In experiments on ZnSnP2 (I-42d), the band gap is 1.45 eV (298 K). ZnSnP₂ (zinc tin phosphide) in P4̄m2 was studied in HSE06, where its calculated band gap equals 1.34 eV.
H₂InIBr₄ in P1 was studied in RS-DDH, where its calculated band gap equals 4.64 eV.
TiCu2Ge in P4/mmm was studied in HSEsol, where its calculated band gap equals 0.00 eV.
Within LAK, TiIrPtAu in Pmmm is found to have a calculated band gap of 0.00 eV.
Ag₂Cu₂TiSe₄ in I4̄2m (same cell size and shape as Ag₂Cu₂TiS₄) was studied in PBE0, where its calculated band gap equals 2.87 eV.
Within MS-B86bl, GaCl2I in P-1 (at 1 GPa) is found to have a calculated band gap of 3.46 eV.
MgZn₂In₂O₆ in R3m (same cell size and shape as CdZn₂In₂O₆) was studied in r²SCANh, where its calculated band gap equals 1.94 eV.
RbGaCl₃ in C2/m was studied in r²SCAN, where its calculated band gap equals 4.42 eV.